Simulation summary

Task: estimate the DFT (r2SCAN) result for La2NiZn [Amm2].
Answer: distance from Ni to its farthest first-shell neighbor 3.178 Å

Task: estimate the DFT (r2SCAN) result for TiNi2 [Cmcm].
Answer: distance from Ni to its farthest first-shell neighbor 2.748 Å

Task: estimate the DFT (r2SCAN) result for CaLaNiCu [Amm2] (-3% uniaxial deformation along [001]).
Answer: distance from Ni to its farthest first-shell neighbor 2.522 Å and average transverse strain 1.004 %

Task: estimate the DFT (r2SCAN) result for VNi5 [C2/m] (+1% uniaxial deformation along [001]).
Answer: distance from Ni to its farthest first-shell neighbor 2.514 Å

Task: estimate the DFT (r2SCAN) result for NiCuAl [Cmcm].
Answer: distance from Ni to its farthest first-shell neighbor 3.066 Å

Task: estimate the DFT (r2SCAN) result for CoNiAgIr [Pmm2] (-0.5% uniaxial deformation along [010]).
Answer: distance from Ni to its farthest first-shell neighbor 3.049 Å and average transverse strain 0.160 %

Task: estimate the DFT (r2SCAN) result for NbNi2 [Immm].
Answer: distance from Ni to its farthest first-shell neighbor 2.804 Å

Q: What does DFT (r2SCAN) give for Pt2Mo-type VNi2 [Immm] (+1.6% biaxial strain in the (010) plane)?
A: The distance from Ni to its farthest first-shell neighbor is 2.559 Å and the perpendicular strain ε⊥ along the (010) normal is -2.192 %.